DFT results

r2SCAN+D4 gives lithium aluminum telluride (LiAlTe₂) in P3m1, #156 a crystal density of 4.06 g/cm^3 and a formation energy ΔE_cp relative to the most competing phases of 116 meV per atom.
r2SCAN predicts that lutetium scandium telluride (LuSc₂Te₃) in P6₃/mmc, #194 has a crystal density of 6.86 g/cm^3, a formation energy ΔE_cp relative to the most competing phases of 38 meV per atom, an E_coh per atom of 4.49 eV per atom and a total density of states (TDOS) at E_F of 0.68 per eV per atom.
r2SCAN predicts that rock-salt ZnO in Fm3̄m, #225 has a crystal density of 6.96 g/cm^3, a formation energy ΔE_cp relative to the most competing phases of 103 meV per atom and an E_coh per atom of 3.69 eV per atom. Experimentally, it has a density of 6.91 g/cm³ (rock salt). Experimentally, ZnO (P63mc) has a cohesive energy of 3.8 eV per atom (heat of atomization, solid oxide).
r2SCAN+D4 predicts that CI₄ in I4̄2m, #121 has a crystal density of 4.55 g/cm^3 and a formation energy ΔE_cp relative to the most competing phases of 549 meV per atom. In experiments on CI4 (cubic, P-43m), the density is 4.32 g/cm³.
r2SCAN+rVV10 gives potassium copper selenide (KCu₃Se₃) in Pm3̄n, #223 a crystal density of 5.08 g/cm^3, a formation energy ΔE_cp relative to the most competing phases of 22 meV per atom, an E_coh per atom of 3.55 eV per atom and a total density of states (TDOS) at E_F of 0.63 per eV per atom.
r2SCAN predicts that nickel copper antimonide (NiCuSb) in P6₃/mmc, #194 has a crystal density of 8.97 g/cm^3, a formation energy ΔE_cp relative to the most competing phases of 389 meV per atom, an E_coh per atom of 3.48 eV per atom and a total density of states (TDOS) at E_F of 0.41 per eV per atom.
r2SCAN gives Mg2Hg2In in I4mm a crystal density of 8.56 g/cm^3, an E_coh per atom of 1.49 eV per atom and a total density of states (TDOS) at E_F of 0.35 per eV per atom.
r2SCAN predicts that LiCoGa₂ intermetallic in Fm3̄m, #225 has a crystal density of 6.97 g/cm^3, a formation energy ΔE_cp relative to the most competing phases of 52 meV per atom, an E_coh per atom of 3.22 eV per atom and a total density of states (TDOS) at E_F of 0.51 per eV per atom.
r2SCAN predicts that NaCl-type ThSb has a crystal density of 9.07 g/cm^3, a formation energy ΔE_cp relative to the most competing phases of -66 meV per atom, an E_coh per atom of 5.34 eV per atom and a total density of states (TDOS) at E_F of 0.74 per eV per atom.
r2SCAN+rVV10 gives Li₂MoO₃(TeO₃) in P3̄, #147 a crystal density of 4.56 g/cm^3, a formation energy ΔE_cp relative to the most competing phases of 30 meV per atom and an E_coh per atom of 4.82 eV per atom. In the lab, Li2MoO3(TeO3) (P21/c) shows a density of 4.548 g/cm³ (X-ray density, X-ray structure determination).
r2SCAN gives LaZnPO in P4/nmm, #129 a crystal density of 5.75 g/cm^3, a formation energy ΔE_cp relative to the most competing phases of -111 meV per atom and an E_coh per atom of 5.00 eV per atom.
r2SCAN gives YC in Fm-3m a crystal density of 5.09 g/cm^3, an E_coh per atom of 5.95 eV per atom and a total density of states (TDOS) at E_F of 0.793 per eV per atom.